Computed values

When the H-transfer step from adsorbed CH3C(CH2)OH to the Ru(0001) surface, CH3C(CH2)OH* → CH3C(CH)OH* + H* is calculated with harmonic transition-state theory on optB88-vdW//rev-vdW-DF2 (remark: the same calculation in rev-vdW-DF2 missed its lab check on barriers), the log10 k_fwd (s⁻¹) at 200 °C is 11.1, the log10 k_fwd (s⁻¹) at 300 °C is 11.5, the log10 k_fwd (s⁻¹) at 400 °C is 11.7, the log10 k_b (s⁻¹ per site, unit coverages) at 300 °C is 7.5 and the log₁₀ of the surface reaction probability per collision from the gas phase at 300 °C is 0.0.

When SiCl* + H* → HCl* + Si* on Mo5Si3 (110), Si-terminated surface is calculated with harmonic transition-state theory on optB88-vdW//rev-vdW-DF2 (remark: the same calculation in rev-vdW-DF2 missed its lab check on barriers), the log10 k_fwd (s⁻¹ per site, unit coverages) at 200 °C is -7.3, the log10 k_fwd (s⁻¹ per site, unit coverages) at 300 °C is -3.6, the log10 k_fwd (s⁻¹ per site, unit coverages) at 400 °C is -1.1 and the log10 k_b (s⁻¹ per site, unit coverages) at 300 °C is 10.8.

When the surface reaction Ti(NH)(ads) → TiN(ads) + H(ads) on TiN(100) with mixed N/Ti termination is calculated with harmonic transition-state theory on optB88-vdW//rev-vdW-DF2 (remark: the same calculation in rev-vdW-DF2 missed its lab check on barriers; the barrier may be too low, as DFT didn't follow the whole path), the log10 k_fwd (s⁻¹) at 200 °C is 4.8, the log10 k_fwd (s⁻¹) at 300 °C is 6.1, the log10 k_fwd (s⁻¹) at 400 °C is 7.0 and the log10 k_b (s⁻¹ per site, unit coverages) at 300 °C is 10.4.

We ran harmonic transition-state theory on rev-vdW-DF2 on the reaction CCCHCHCCHO* → CCCHCHCCO* + H* on Mo(111) (remark: this method missed its lab check on barriers) and found that its log10 k_fwd (s⁻¹) at 200 °C is 11.0, its log10 k_fwd (s⁻¹) at 300 °C is 11.4, its log10 k_fwd (s⁻¹) at 400 °C is 11.7 and its log10 k_b (s⁻¹ per site, unit coverages) at 300 °C is 4.9.